Simulation summary

chalcopyrite magnesium silicon nitride [I-42d] | SevenNet-0 (machine-learned potential) | average volume per atom 10.8 Å3/atom
NaBiTi2O6 [R3], -0.8% uniaxial strain along [0001] | GGA-PBEsol | average volume per atom 11.6 Å3/atom